[HSE06 hybrid DFT] 4H-SiC, Cd substitutional on Si, 4H polytype, charge -1, spin 1/2, on the hexagonal site of Si, about C1 symmetry, nucleus: C with 4 Si at 1.87 to 1.89 Å, 6.41 Å from the atom with the most spin: ¹³C hyperfine A-tensor eigenvalue closest to zero = 0.98 MHz, ¹³C hyperfine tensor eigenvalue with the second-largest absolute value = 1.04 MHz, ¹³C hyperfine tensor eigenvalue with the largest absolute value = 17.9 MHz, core spin-polarisation contribution to the ¹³C Fermi contact term = -6.38 MHz
[HSE06 hybrid DFT] C in Fd-3m, No. 227, Mg–S complex (Mg_C–S_C), charge -1, spin 1/2, about Cs symmetry, nucleus: C with 3 C at 1.52 to 1.54 Å and 1 S at 1.71 Å, 1.71 Å from the atom with the most spin, mean of 2 alike (remark: this charge is never the stable one; probably depends on the cell's size): ¹³C hyperfine A-tensor eigenvalue closest to zero = 31.0 MHz, ¹³C hyperfine tensor eigenvalue with the second-largest absolute value = 32.0 MHz, ¹³C hyperfine tensor eigenvalue with the largest absolute value = 34.4 MHz, core spin-polarisation contribution to the ¹³C Fermi contact term = 1.15 MHz
[HSE06 hybrid DFT] diamond-cubic Ge, C–N complex (C_Ge–N_Ge), at the measured lattice, charge -2, spin 1/2, about C1 symmetry, nucleus: C with 1 N at 1.24 Å and 2 Ge at 2.05 to 2.10 Å, part of the defect, 4.3 Å from the atom with the most spin (remark: probably depends on the cell's size): ¹³C hyperfine A-tensor eigenvalue closest to zero = 1.72 MHz, ¹³C hyperfine tensor eigenvalue with the second-largest absolute value = 2.06 MHz, ¹³C hyperfine tensor eigenvalue with the largest absolute value = 2.35 MHz, core spin-polarisation contribution to the ¹³C Fermi contact term = -0.14 MHz
[HSE06 hybrid DFT] monoclinic HfO2, C–S complex (C_O–S_O), charge -1, spin 1/2, on the O site with 4 Hf at a mean 2.20 Å and the O site with 3 Hf at a mean 2.08 Å, about C1 symmetry, nucleus: C with 4 Hf at 2.17 to 2.26 Å and 1 S at 2.39 Å, part of the defect and with the most spin (remark: this charge is never the stable one): ¹³C hyperfine A-tensor eigenvalue closest to zero = 1.13 MHz, ¹³C hyperfine tensor eigenvalue with the second-largest absolute value = 1.68 MHz, ¹³C hyperfine tensor eigenvalue with the largest absolute value = 138 MHz, core spin-polarisation contribution to the ¹³C Fermi contact term = -52.6 MHz
[HSE06 hybrid DFT] h-BN, B–C complex (B_N–C_N), at the measured lattice, charge 0, spin 1/2, about C1 symmetry, nucleus: C with 4 B at 1.50 to 1.87 Å, part of the defect, 1.87 Å from the atom with the most spin: ¹³C hyperfine A-tensor eigenvalue closest to zero = 2.36 MHz, ¹³C hyperfine tensor eigenvalue with the second-largest absolute value = 3.92 MHz, ¹³C hyperfine tensor eigenvalue with the largest absolute value = 31.0 MHz, core spin-polarisation contribution to the ¹³C Fermi contact term = -8.82 MHz
[HSE06 hybrid DFT] α-Al2O3 in R-3c, C on O's site next to Zn on Al's site, charge 0, spin 1/2, about C1 symmetry, nucleus: C with 1 O at 1.57 Å and 3 Al at 1.94 to 2.04 Å, part of the defect and with the most spin (remark: this charge is never the stable one): ¹³C hyperfine A-tensor eigenvalue closest to zero = -4.15 MHz, ¹³C hyperfine tensor eigenvalue with the second-largest absolute value = -7.10 MHz, ¹³C hyperfine tensor eigenvalue with the largest absolute value = 208 MHz, core spin-polarisation contribution to the ¹³C Fermi contact term = -80.1 MHz